## monoclinic Cu1 Ge1 In1 Se4 (space group C2)
GW (G₀W₀@HSE06) results
theoretical VBM–CBM gap: 1.95 eV
measured: Cu1 Ge1 In1 Se4 (tetragonal): band gap 1.3 eV